Within GGA-PBEsol, an isolated Au adatom on Cu(111) under 1.5% biaxial tensile strain (remark: not checked against measurements) is found to have a lowest hopping diffusion barrier of 0.070 eV.

an isolated Co adatom on Ru(0001) under 1.5% biaxial tensile strain was studied in RPBE (remark: not checked against measurements), where its lowest hopping diffusion barrier equals 0.275 eV.

a single N atom adsorbed on clean AlN(101̄0) was studied in r²SCAN+rVV10 (remark: this method missed its lab check on barriers; assumes that the spin changes freely along the path), where its lowest hopping diffusion barrier equals 1.651 eV.

an isolated Ru adatom on Ir(111) covered with 0.25 ML of S was studied in GGA-PBEsol (remark: not checked against measurements; functionals disagree on its spin; the added element's arrangement is assumed), where its lowest hopping diffusion barrier equals 0.654 eV.

Within GGA-PBEsol, a Ti adatom on Ta(110) (remark: the same calculation in r2SCAN+rVV10 missed its lab check on barriers; functionals disagree on its spin) is found to have a lowest hopping diffusion barrier of 0.294 eV.

Within GGA-PBEsol, a Mn adatom on W(110) (remark: the same calculation in r2SCAN+rVV10 missed its lab check on barriers) is found to have a lowest hopping diffusion barrier of 0.417 eV.

a single Rh adatom on Rh(111) with Zr in a quarter of its top layer was studied in r²SCAN+rVV10 (remark: not checked against measurements; the program warned about an electronic state; the slab's magnetism may be an artefact; the added element's arrangement is assumed), where its lowest hopping diffusion barrier equals 0.401 eV.

Within r²SCAN+rVV10, an isolated Ir adatom on strained Mo(110) (in-plane ε_xx = ε_yy = −1.5%) (remark: not checked against measurements) is found to have a lowest hopping diffusion barrier of 0.815 eV.

a single Ru adatom on Co(0001) with Sb in a quarter of its top layer was studied in r²SCAN+rVV10 (remark: not checked against measurements; the adatom is metastable, as it's lower once it enters or rearranges the surface; the added element's arrangement is assumed), where its lowest hopping diffusion barrier equals 0.565 eV and its exchange diffusion barrier with a surface atom equals 0.902 eV.